DFT results

C2 Si1 Ta1 (space group #186) by DFT-PBE -> formation energy 0.0 eV atom⁻¹
O5 Sn1 W1 (space group #107) by DFT-PBEsol -> volume per atom 19 Å³/atom
HfZrTi2O8 (space group P422), -3% uniaxial strain along [110] by DFT (r2SCAN) -> strain energy 6.024 meV per atom, uniaxial stress (tension positive) -5.994 GPa
Ge2 Ta1 (space group #139), +1% axial strain in the [100] direction by DFT-PBEsol -> unit-cell edge length c 8.433 Å, density ρ 11.31 g/cm³, mean nearest-neighbor separation 2.755 Å, min. Ge–1NN distance 2.755 Å, maximum first-shell bond length around germanium 2.834 Å, mean transverse strain ε_trans -0.270 % [experimental value: unstrained Ge2 Ta1 (CrSi2 type, P6222): density 11.28 g/cm³ (pycnometric)]
Pt2 S8 Sn1 Ti1 (space group #12), (001) in-plane biaxial strain of +3.6% by DFT-PBE -> maximum first-shell bond length around platinum 2.446 Å, (001) out-of-plane strain -1.764 %
In2Ga3Sb5 (space group C2) by PBE+D3 -> volume per atom 32 Å³/atom
Ga1 In2 P3 (space group #156), constrained to the In2GaAs3 lattice by HSEsol -> calculated energy gap 0.7 eV
Cr4 N5 Zr1 (space group #139) by PET-OMat-S (machine-learned potential) -> C44 89.61 GPa, Poisson's ratio from the Hill-averaged bulk and shear moduli 0.221, longitudinal acoustic velocity (polycrystalline average) 7.471 km/s, isotropic aggregate V_S 4.473 km/s, elastic Debye temperature θ_D 689.1 K
hexagonal diamond Si, (0001) in-plane biaxial strain of +3% by DFT-PBEsol -> lowest q = 0 optical phonon frequency ν_opt (minus sign if imaginary) 94.27 cm-1
Ag1 Pt2 Zn1 (space group #47) by DFT (r2SCAN) -> formation energy -0.3 eV atom⁻¹
ordered VGe0.5Sn0.5 (space group #160) by DFT-PBEsol -> DOS near E_F (about ±0.2 eV) 0.916 states/eV per atom, Fermi-surface average of v_F 2.966 10⁵ m/s
Se2 Ti1, sheet by DFT-PBE -> length of lattice vector a 3.538 Å, mean nearest-neighbor separation 2.565 Å, out-of-plane distance between the outermost atoms 3.102 Å